Calculated properties

low-density amorphous InGaZnO4 (5.24 g/cm³), O atom (bonded to 1 In and 2 Ga; 3.64 Å from the defect) at interstitial H (charge -1; as a hydroxyl; nearest metals In at 2.4 Å, In at 2.5 Å, Zn at 2.6 Å, Zn at 2.8 Å and Ga at 3.1 Å) / LAK on r2SCAN geometries (remark: such values missed their lab check; a learned potential made the glass; metals trap two of the electrons, and in HSE06 such forms are almost never as stable as charge +1; includes a lasting rearrangement of the glass) / ¹⁷O quadrupolar coupling constant C_Q 5.12 MHz